DFT results

r2SCAN meta-GGA gives Cu1 Fe1 O3 S1 Sr2 in P4/nmm a modulus of elasticity in shear of 55 GPa and an elastic modulus (E) of 141 GPa. r2SCAN+rVV10 gives Sc2(SeO3)3 in P63/m a modulus of elasticity in shear of 15 GPa and an elastic modulus (E) of 38 GPa. r2SCAN meta-GGA predicts that FeCo2Sn3 in Pmma has a modulus of elasticity in shear of 53 GPa and an elastic modulus (E) of 135 GPa. r2SCAN meta-GGA gives scheelite-type NaReO4 a modulus of elasticity in shear of 16 GPa and an elastic modulus (E) of 41 GPa. r2SCAN meta-GGA gives Ni1 O5 Ti2 in Cmcm a modulus of elasticity in shear of 74 GPa and an elastic modulus (E) of 196 GPa. r2SCAN meta-GGA gives Al5 Ga1 Mn4 in P4/mmm a modulus of elasticity in shear of 69 GPa and an elastic modulus (E) of 170 GPa. DFT (PBEsol) gives HfTa2N in P4/nmm a modulus of elasticity in shear of 84 GPa and an elastic modulus (E) of 224 GPa. r2SCAN meta-GGA predicts that Al1 Br3 La3 in Pm-3m has a modulus of elasticity in shear of 25 GPa and an elastic modulus (E) of 62 GPa. r2SCAN+rVV10 gives Co3 Ga2 Ta1 in P-3m1 a modulus of elasticity in shear of 99 GPa and an elastic modulus (E) of 256 GPa. r2SCAN+U predicts that Fe8 Mn1 O16 Zn3 in R3m has a modulus of elasticity in shear of 72 GPa and an elastic modulus (E) of 192 GPa. r2SCAN meta-GGA predicts that Co1 Ni1 Pr4 in Pmc21 has a modulus of elasticity in shear of 17 GPa and an elastic modulus (E) of 46 GPa. Experimentally, TiB2 (P6/mmm) has a shear modulus of 249 GPa (ceramic) and a Young's modulus of 540 GPa (C32 hexagonal). r2SCAN meta-GGA predicts that AlB2-type TiB2 in P6/mmm has a modulus of elasticity in shear of 266 GPa and an elastic modulus (E) of 596 GPa.